crystal  system  method  remark  CBM depth below vacuum [eV]
gallium monosulfide (GaS)  nanosheet, bilayer, 180° twist, S above a hollow site  PBE+D3(BJ)  -  3.88
bismuth trisulfide (Bi$_2$S$_3$)  nanosheet, bilayer, one layer rotated by 180°, S directly above S  DFT (LDA)  -  5.62
InGaSe2  sheet, two layers, turned 180°, Se over Se  DFT (LDA)  doubtful  5.03
InTe  sheet, two layers, turned 180°, Te over a hollow  PBE+D3  -  4.06
ordered In$_{0.5}$Ga$_{0.5}$S  nanosheet, bilayer, 180° twist, S above a hollow site  PBE+D3(BJ)  doubtful  4.85
Bi$_2$SeTe$_2$  nanosheet  DFT (LDA)  doubtful  5.01
tungsten disulphide (WS$_2$)  nanosheet, bilayer, one layer rotated by 180°, S directly above S  PBE+D3(BJ)  -  3.81
SnS2  sheet, two layers, turned 180°, S over a deeper S  PBE+D3(BJ)  -  5.25
SnBiSbTe$_4$  nanosheet  rev-vdW-DF2  -  4.52
molybdenum(IV) sulfide (MoS$_2$)  nanosheet, bilayer, parallel stacking, S above a hollow site  MS2  doubtful  4.33
PtSSe  sheet  DFT-PBE  doubtful  3.98
molybdenum(IV) telluride (MoTe$_2$)  nanosheet, bilayer, one layer rotated by 180°, Te directly above Mo  HSEsol  -  3.84